First-principles data

compound, symmetry, case, theory, shear modulus [GPa], Young's modulus [GPa]
Nb3 Rh7, C2/m, -, r2SCAN, 123, 319
Ga2 Mn3 O8, C2/m, -, r²SCAN+U+rVV10, 71, 188
Ba1 O1 Te1 Zn1, Cmcm, -, r²SCAN+rVV10, 31, 78
Ba5 O2 P2, Ima2, -, r2SCAN, 17, 46
Co5 Hf1 Sc4, P4/mmm, -, r2SCAN, 70, 173
Sr2GaPbN, P21/m, -, r2SCAN, 29, 72
PbZrO4, Pnc2, -, r2SCAN, 53, 140
La1 O6 Sc1 Sr1 Ti1, Pc, no spin, r2SCAN, 92.4, 236
Hf3Ni4As4, Pm, -, r2SCAN, 70, 183
Al1 Ge3 La3, Imm2, -, r²SCAN+rVV10, 43, 108
Ni3RuSi2, Pmc21, -, r2SCAN, 85, 228
Ac1 Te1, Fm-3m, -, r²SCAN+rVV10, 21, 56